First-principles data

MS2 gives NaLu6Pt7 in R-3 a D_calc of 15.05 g/cc and a density of states at the Fermi level of 0.48 per eV per atom.
HSE06 predicts that Zn6PdO8 in Fm-3m, No. 225 has a formation energy from the elements of -1.21 eV per atom.
r²SCAN+rVV10 predicts that CaGeOSe2(001) in P2_12_12_1, No. 19 has a surface energy per unit area of 0.54 J m⁻².
r²SCAN+rVV10 predicts that TiS2 in Pnma has a shear modulus of elasticity of 35 GPa and a modulus of elasticity in tension of 83 GPa.
r2SCAN predicts that BiCuS2 in P3m1, No. 156 has a formation energy from the elements of -0.34 eV per atom. Measurements on BiCuS2 (Pnma) find a formation enthalpy of -138.2 kJ/mol, or -0.3581 eV/atom (298 K, EMF).
RPBE predicts that Mg4Ni4RuRh3In4(110) in P-43m, No. 215 (remark: on the Mg2Ni2RuRhIn2 side of (110), next to In, Mg, Ni and Ru) has an E_ads(dissociated N2, adjacent fragments, RPBE) of -0.20 eV.
r2SCAN gives RbHf8Nb3N12 in P-6m2, No. 187 a D_calc of 11.31 g/cc, a formation energy with respect to competing phases of 64 meV per atom, a cohesive energy of the solid of 6.97 eV per atom and a density of states at the Fermi level of 0.30 per eV per atom.
r2SCAN gives ordered Hf0.75Zr0.25N in Pm-3m, No. 221 a shear modulus of elasticity of 165 GPa and a modulus of elasticity in tension of 413 GPa.
r2SCAN gives K7Sc2In7O16 in R3m, No. 160 a V/N of 14.6 Å³/atom.
r2SCAN gives Ba13W10O39(0001) in R-3m, No. 166 (remark: on (0001), next to O) a r2SCAN final-state (FS) energy of H2 split into neighbouring adsorbates of 2.06 eV.
r2SCAN predicts that CuGeSiP3 in Cm, No. 8 has a V/N of 18.5 Å³/atom.
r2SCAN gives AcRhSi3(10-4) in C2/m, No. 12 a vacuum work function of 3.69 eV.
the study of a defect (r²SCAN, against HSE06's band edges) gives the point defect Hf_Ta in Cu3TaSe2S2 in F-43m, No. 216 an energy of formation of the defect with the Fermi energy at the gap centre, in the growth limit that favours it of 0.33 eV.
r²SCAN+rVV10 predicts that ScHf2Ge4VSe12(110) in C2, No. 5 has a surface energy per unit area of 0.34 J m⁻².
band alignment (HSE06, as a correction to r²SCAN) predicts that Lu2MgGeO6(11-2) in P2_1/c, No. 14 (against: GaAs) has a HSE06 CBO vs. GaAs of 2.31 eV, a HSE06 VBO for holes coming from GaAs of 2.89 eV and a lower of the electron and hole barriers from GaAs (HSE06, most stable facet) of 2.31 eV.
LDA gives ErNiAl4Ge2 in R-3m a shear modulus of elasticity of 63 GPa and a modulus of elasticity in tension of 157 GPa.